Simulation summary

CaTi2O5 in P21 by HSE06 -> computed minimum direct band gap 3.16 eV, density 4.01 g/cc, decomposition energy (negative if stable) 38 meV/atom
MoTaAlO6 in P2_1/c, #14 by HSE06 -> computed minimum direct band gap 1.84 eV
barium titanate in C222_1, #20 by HSE06 -> computed minimum direct band gap 3.66 eV; vs experiment: BaTiO3 (P4mm): smallest direct gap = 3.05 eV (298 K, optical absorption)
sodium orthoborate in P6_3/m, #176 by HSE06 -> computed minimum direct band gap 4.38 eV, density 2.48 g/cc, decomposition energy (negative if stable) 33 meV/atom
LaK2Sb3O10 in Pnn2, #34 by HSE06 -> computed minimum direct band gap 2.53 eV
Be3Cs4As2S2 in Cccm, #66 by HSEsol -> computed minimum direct band gap 1.93 eV, computed SOC-corrected band gap 1.89 eV, density 4.27 g/cc, decomposition energy (negative if stable) 77 meV/atom
AlBeAgTe3 in Cm, #8 by HSE06 -> computed minimum direct band gap 1.99 eV, computed SOC-corrected band gap 1.86 eV
weberite-type calcium pyroantimonate by HSE06 -> computed minimum direct band gap 4.08 eV, computed SOC-corrected band gap 3.79 eV; vs experiment: band gap = 3.6 eV (powder)
Rb3Mg3CH3Br8 in Pnma, #62 by HSE06 -> computed minimum direct band gap 4.72 eV, computed SOC-corrected band gap 4.71 eV
Hg4MgTeSe4 in I-4, #82 by HSE06 -> computed minimum direct band gap 0.58 eV, computed SOC-corrected band gap 0.41 eV
Ba4Rb2O5 in P-3m1, #164 by HSE06 -> computed minimum direct band gap 2.61 eV, computed SOC-corrected band gap 2.10 eV
BSe in P63/mmc by HSE06+D3 -> computed minimum direct band gap 3.58 eV, computed SOC-corrected band gap 2.10 eV, density 4.83 g/cc, decomposition energy (negative if stable) 26 meV/atom
Cd3Te2Br2 in P-4m2 by HSE06 -> computed minimum direct band gap 1.89 eV
Mo3W4As14Te14 in P3, #143 by HSE06 -> computed minimum direct band gap 1.30 eV, computed SOC-corrected band gap 0.92 eV
GeSiSb2As2 in Pbam by HSE06 -> computed minimum direct band gap 1.52 eV, computed SOC-corrected band gap 1.24 eV
NbRhO4 in Pna2_1, #33 by HSEsol -> computed minimum direct band gap 2.85 eV, computed SOC-corrected band gap 2.71 eV, density 6.77 g/cc, decomposition energy (negative if stable) 33 meV/atom
Cd2Ca7Se3S6 in P-3m1, #164 by HSE06 -> computed minimum direct band gap 2.30 eV
Y2ZrO5 in Pnma by HSE06 -> computed minimum direct band gap 5.19 eV
Y6Ge2SiS14 in P3, #143 by HSE06 -> computed minimum direct band gap 2.08 eV, computed SOC-corrected band gap 1.97 eV
Al3MgLuTe3S4 in P-3m1, #164 by HSE06+D3 -> computed minimum direct band gap 2.92 eV, computed SOC-corrected band gap 2.60 eV, density 4.36 g/cc, decomposition energy (negative if stable) 44 meV/atom
NiAs-type magnesium sulfide by HSE06 -> computed minimum direct band gap 4.65 eV
V12Ag11IF72 in P2/m, #10 by HSE06 -> computed minimum direct band gap 1.20 eV, computed SOC-corrected band gap 1.04 eV
thorium germanate in I4_1/amd, #141 by HSE06 -> computed minimum direct band gap 6.01 eV, computed SOC-corrected band gap 5.75 eV, density 7.13 g/cc, decomposition energy (negative if stable) -33 meV/atom; vs experiment: density = 7.16 g/cm³ (zircon (β), X-ray density)
NaAgAl2(CO3)2(OH)4 in C2/m, #12 by HSE06 -> computed minimum direct band gap 5.27 eV, computed SOC-corrected band gap 5.06 eV